First-principles data

At the r²SCAN+rVV10 level, Nb2Se3 (space group P21/m) shows a states at the Fermi level of 0.35 per eV per atom.